| Compound | Space group | System | Functional | Result | experiment |
|---|---|---|---|---|---|
| La5Sn3O | P63/mcm | - | r2SCAN+rVV10 | shear modulus 36 GPa; Young's modulus 90 GPa | - |
| monoclinic As1 C2 Hf2 P1 Ta2 | Pm | - | DFT (r2SCAN) | shear modulus 147 GPa; Young's modulus 359 GPa | - |
| monoclinic Ge1 Mg1 Se4 Tl2 | C2/c | - | r2SCAN+rVV10 | bulk modulus 25 GPa | - |
| tetragonal Ge2 Si8 Ta2 W3 | P4/nmm | - | Meep, on r2SCAN+rVV10 | wire-grid extinction ratio at 365 nm 60.6 dB; wire-grid transmittance at 365 nm 58 % | - |
| orthorhombic S1 Se1 Te2 Tl4 | Pmc2_1 | - | r2SCAN+rVV10 | volume 30.3 Å³/atom | - |
| monoclinic B3 Gd1 O6 | C2/m | - | r2SCAN, with HSE06's ε∞ | static permittivity 7.3 | - |
| orthorhombic Nb3 W1(110) surface | Immm | - | DFT (r2SCAN) | surface energy 2.82 J/m2 | - |
| tetragonal Mg1 Na1 Sb1 | P4/nmm | - | r2SCAN+rVV10 | energy of formation -0.64 eV/atom | - |
| tetragonal Cu2 O4 Pb3 | P4/mnc | - | r2SCAN+U | bulk modulus 34 GPa | - |
| hexagonal Ba1 Mo3 Te3 | P6_3/m | - | r2SCAN+rVV10 | shear modulus 33 GPa; Young's modulus 83 GPa | - |
| tetragonal SrTcO3 | - | - | Meep, on r2SCAN with the gap of HSE06 | wire-grid extinction ratio at 365 nm 28.3 dB; wire-grid transmittance at 365 nm 65 % | - |
| monoclinic Ag1 Bi3 O6 | P2_1/c | temperature: 300 | Boltzmann equation in PET-MAD, on a structure that the potential relaxed and DFT didn't | mean width of the phonons, as a share of their frequency, at 300 K by the Boltzmann equation in a learned potential 12.96 % | - |
| delta-HfN | - | - | linear response in r2SCAN | electron-phonon coupling λ 0.96 | - |
| rhombohedral Bi4 Ge3 S6 Se6 | R3c | - | DFT (r2SCAN) | calculated band gap 1.75 eV | - |
| Sc6Co5Cu3Sn6 | P3m1 | - | DFT (r2SCAN) | largest atomic moment 1.36 μB; magnetisation 0.00 T; size of the spin polarisation at Fermi level 0.00 % | - |
| orthorhombic Ga1 In5 Mg1 | Pbcm | - | DFT (r2SCAN) | bulk modulus 44 GPa | - |
| hexagonal Al2 Au1 Cu1 O4 | P-6m2 | temperature: 300 | Boltzmann equation in PET-MAD, on a structure that the potential relaxed and DFT didn't | share of the lattice thermal conductivity that is tunnelling between modes at 300 K by the Boltzmann equation in a learned potential 0.53 %; share of the heat-carrying phonons' scattering that is by four-phonon collisions at 300 K by the Boltzmann equation in a learned potential 6.3 %; free path beyond which half of the heat is carried at 300 K by the Boltzmann equation in a learned potential 42.6 nm; lattice thermal conductivity along a at 300 K by the Boltzmann equation in a learned potential 41.07 W/(m K); lattice thermal conductivity along b at 300 K by the Boltzmann equation in a learned potential 41.07 W/(m K); lattice thermal conductivity along c at 300 K by the Boltzmann equation in a learned potential 23.68 W/(m K) | - |
| cubic Cl1 Ga1 S1 | P2_13 | - | DFT (r2SCAN) | electronic permittivity by r2SCAN 3.62 | - |
| tetragonal Ag1 Al4 Na2 Si2 | I4/mmm | - | DFT (r2SCAN) | density 2.96 g/cm³; energy above competing phases 7 meV/atom; cohesive energy 3.29 eV/atom; states at Fermi level 0.10 per eV per atom | - |
| orthorhombic As1 P1 Zn2 | Pca2_1 | - | DFT (r2SCAN) | bulk modulus 79 GPa | - |
| cubic Ba1 N1 Na1 | P2_13 | - | DFT (r2SCAN) | shear modulus 17 GPa; Young's modulus 46 GPa | - |
| orthorhombic Li1 Ni1 Si1 | Pnma | - | DFT (r2SCAN) | ratio of the second-greatest to the greatest of the three principal plasma energies 0.81; share of sunlight that a flat surface absorbs 41 %; transmittance of daylight through a film 10 nm thick 27 %; plasmonic quality −ε1/ε2 at 532 nm 0.36; reflectance at 532 nm 57 %; contrast of the reflectance between polarisations at 532 nm 7 points | - |
| kotulskite (PdTe) | P6_3/mmc | - | Meep, on r2SCAN | wire-grid extinction ratio at 365 nm 12.4 dB; wire-grid transmittance at 365 nm 61 % | - |
| orthorhombic Ba1 Be2 Ir2(111) surface | Fddd | - | DFT (r2SCAN) | surface energy 1.16 J/m2 | - |
| MgAl3GeN5 | C2221 | (101) surface | DFT (r2SCAN) | ionization energy 5.42 eV | - |
| HfZrS6 | Pm | - | HSE06+D3 | calculated least direct gap 1.97 eV; density 4.88 g/cm³; energy above competing phases 0 meV/atom | - |
| rhombohedral Co1 Ru3 Sb9 Te3 | R-3 | - | DFT (r2SCAN) | volume 24.9 Å³/atom | - |
| ZnIn3AsS4 | P1 | - | r2SCAN+rVV10 | energy of formation -0.69 eV/atom | - |
| hexagonal Si2 Th1 | P6/mmm | - | DFT (r2SCAN) | energy of formation -0.63 eV/atom | formation enthalpy -174.1 kJ/mol (hexagonal, 298 K) |
| tetragonal C1 Ca1 Fe1 | P4_2/nnm | double counting: fixed, bands: r2scan, kelvin: 600 | r2SCAN+DMFT at 600 K with a fixed double counting, paramagnetic, with an assumed rate for phonons | resistivity at 600 K by DMFT 156 μΩ cm | - |
| rhombohedral N3 S1 Y4 | R-3m | - | r2SCAN+rVV10, from the optical spectrum | plasma energy of the free electrons 3.62 eV | - |
| tetragonal Ni1 O4 Zn2 | P4_122 | - | r2SCAN+U | shear modulus 71 GPa; Young's modulus 188 GPa | - |